Simulation summary

DD-PBE0 on HSE06 geometries gives a manganese-for-tin substitution in rutile O$_2$Sn [P4$_2$/mnm] (charge +1, spin 2, about C2v symmetry, nucleus: Sn with 6 O at 2.05 to 2.11 Å, 3.7 Å from the atom with the most spin, mean of 4 alike) (remark: the isotropic part lacks core polarization) a ¹¹⁹Sn isotropic hyperfine parameter of -12.9 MHz and a ¹¹⁹Sn dipolar hyperfine coupling T (A∥ = a$_{iso}$ + 2T) of -0.63 MHz.